Compound; Symmetry; Functional; Shear modulus of elasticity [GPa]; Young's modulus [GPa]
Ag₂NiCrF₇ weberite; -; r²SCAN+U; 30; 81
FeCo10B3; Fm-3m; r²SCAN; 85; 226
Co1 Fe3 O12 Sc3 Sn1; P6₃mc; r²SCAN+U; 67; 179
B1 Os3 U1; Pm3̄m; GGA-PBEsol; 118; 313